Calculated properties

compound; symmetry; system; theory; remark; electron effective mass m* [m_e]
Ag2AlGaS4; P3m1; 1 + 1 superlattice; r²SCAN; -; 0.36
KNaCu2Se2; P-3m1; -; HSE; -; 0.16
monoclinic PNBrCl; Cm, no. 8; (1,1) superlattice; r2SCAN+D3(BJ); doubtful; 2.58
orthorhombic BaCaO4; Cmmm, no. 65; (1,1) superlattice; r²SCAN; -; 0.67
MgMnW2O8; P-1; 2 + 2 superlattice; r2SCAN+rVV10; not the ground state; 2.07
K6OSe2; P-3m1; -; GGA-PBEsol; -; 0.29
tetragonal MgHgCd2Se4; I-4, no. 82; (1,1) superlattice; GGA-PBEsol; -; 0.06
monoclinic CaCdP; C2/m, no. 12; -; GGA-PBEsol; -; 0.33
orthorhombic NaAgCu2Zr2S6; Amm2, no. 38; (1,1) superlattice; r²SCAN; doubtful; 0.68
orthorhombic Cd2SiGeN4; P2221, no. 17; (2,2) superlattice; TM; -; 0.20
monoclinic Ag2InGaO4; P2/c, no. 13; (2,2) superlattice; mBEEF; -; 0.32
WMnO4; Cmcm; -; r²SCAN; "not the ground state; doubtful"; 1.21
monoclinic Ba2MoWO8; P2/c, no. 13; (2,2) superlattice; TASK; doubtful; 3.47
hexagonal LiBC; P63/mmc, no. 194; -; GGA-PBEsol; -; 0.18
orthorhombic CsRbCaMgSb2; Pmm2, no. 25; (1,1) superlattice; r²SCAN; -; 0.20
Rb2SrCaP2; P-4m2; -; HSE; -; 0.27
AgCuAlGaSe2Te2; C2; 1 + 1 superlattice; mBJ; -; 0.18
La2AgAuO4; P2; 2 + 2 superlattice; GGA-PBEsol; -; 0.53
CsKCAs2; Cm; 3 + 3 superlattice; r2SCAN+D3(BJ); doubtful; 1.31
trigonal BaSrMg2P2H2; P3m1, no. 156; (2,2) superlattice; GGA-PBEsol; doubtful; 0.32
monoclinic Sc2AlGaN4; Pm, no. 6; (2,2) superlattice; TASK; -; 0.37
chalcopyrite MgGeAs2; -; -; SG4; -; 0.07
hexagonal Rb2Zn2AsP; P-6m2, no. 187; (1,1) superlattice; r²SCAN; -; 0.12
trigonal SiGeS4; P-3m1, no. 164; (1,1) superlattice; r2SCAN+D3(BJ); -; 0.41
monoclinic AgAl2S3Br; Cm, no. 8; -; r²SCAN; -; 0.28
tetragonal SnS2; I-42d, no. 122; -; PBEsol+D3(BJ); -; 0.37
trigonal Rb2Pb2AsBi; P3m1, no. 156; -; LAK; -; 0.38
monoclinic ScInNb2O8; P2, no. 3; (1,1) superlattice; mTASK; doubtful; 1.16
monoclinic Pt2SnGeO2; Pc, no. 7; (1,1) superlattice; GGA-PBEsol; -; 0.28
monoclinic La2TeSO2; C2/m, no. 12; (4,4) superlattice; r²SCAN; -; 0.38
triclinic LaAlTeSe; P1, no. 1; (2,2) superlattice; r²SCAN; -; 0.43
tetragonal B2AsP; P-4m2, no. 115; (1,1) superlattice; GFN1-xTB (tight binding); doubtful; 0.43